[rev-vdW-DF2] cod adsorbed on Ir(211), cod: 1,5-cyclooctadiene: minimum adsorbate–surface C–Ir distance = 2.17 Å, longest intra-adsorbate C-C bond length = 1.53 Å
[rev-vdW-DF2] CH3CNCH adsorbate on the Al/Ir-terminated IrAl(110) facet: minimum adsorbate–surface C–Ir distance = 1.99 Å, max. C-H bond length (adsorbate) = 1.11 Å, max. C-N bond length (adsorbate) = 1.34 Å, length of the C–C bond in the adsorbed state = 1.51 Å